{"formula": "tetragonal InTl₄Br₅", "sg": "I4/m", "xc": "r²SCAN", "mean electron mass [m_e]": 0.32}